Calculations on NiVBr6 (space group No. 148) with r²SCAN+U+rVV10 (remark: the magnetic order is undecided) yield a magnetic moment of 0.12 μB per atom. Calculations on LiPbF3 (space group No. 173) with r2SCAN yield a magnetic moment of 0.00 μB per atom.